{"formula": "RbLiMoO4", "sg": "I-4", "xc": "DFT-r2SCAN", "remark": "without LO-TO splitting", "highest zone-center phonon [cm-1]": 931}
{"formula": "Rb2RuBr6", "sg": "Fm-3m", "xc": "SevenNet-l3i5 (machine-learned potential)", "remark": "without LO-TO splitting", "highest zone-center phonon [cm-1]": 229}
{"formula": "Pd3Si2", "sg": "R-3m", "xc": "MACE-MPA-0 (machine-learned potential)", "remark": "without LO-TO splitting", "highest zone-center phonon [cm-1]": 326}
{"formula": "Mn5Ge", "sg": "P-3m1", "xc": "DFT-PBEsol", "remark": "without LO-TO splitting", "highest zone-center phonon [cm-1]": 306}
{"formula": "Ag2Ga2SeSTe2", "sg": "C2", "case": "+0.5% biaxial strain in the (001) plane", "xc": "DFT-HSE06", "remark": "without LO-TO splitting", "highest zone-center phonon [cm-1]": 320}
{"formula": "Na4BaSb2", "sg": "R-3m", "xc": "DFT-HSE06", "remark": "without LO-TO splitting", "highest zone-center phonon [cm-1]": 199}
{"formula": "CoPtF6", "sg": "R-3", "case": "at 3 GPa", "xc": "SevenNet-0 (machine-learned potential)", "remark": "without LO-TO splitting", "highest zone-center phonon [cm-1]": 538}
{"formula": "TlRbBi2S4", "sg": "C2", "xc": "DFT-r2SCAN", "remark": "without LO-TO splitting", "highest zone-center phonon [cm-1]": 290}
{"formula": "V2NiSi2", "sg": "Immm", "case": "on the lattice of Nb2NiSi2", "xc": "DFT-r2SCAN", "remark": "without LO-TO splitting", "highest zone-center phonon [cm-1]": 467}
{"formula": "TaRh2Ni", "sg": "P4/mmm", "xc": "DFT-PBEsol", "remark": "without LO-TO splitting", "highest zone-center phonon [cm-1]": 237}
{"formula": "CaLa2Ir", "sg": "R3m", "xc": "DFT-r2SCAN", "remark": "without LO-TO splitting", "highest zone-center phonon [cm-1]": 134}
{"formula": "Pb5Sn2S5Se2", "sg": "R3m", "xc": "MACE-MPA-0 (machine-learned potential)", "remark": "without LO-TO splitting", "highest zone-center phonon [cm-1]": 252}
{"formula": "HfPt2Ni", "sg": "P4/mmm", "xc": "GAM", "remark": "without LO-TO splitting", "highest zone-center phonon [cm-1]": 205}
{"formula": "Pt2Pd2Hg", "sg": "Immm", "xc": "DFT-r2SCAN", "remark": "without LO-TO splitting", "highest zone-center phonon [cm-1]": 178}
{"formula": "WSn3S5Se3", "sg": "Pm", "xc": "rVV10", "remark": "without LO-TO splitting", "highest zone-center phonon [cm-1]": 389}
{"formula": "Gd3GaC", "sg": "Pm-3m", "xc": "DFT-r2SCAN", "remark": "without LO-TO splitting", "highest zone-center phonon [cm-1]": 276}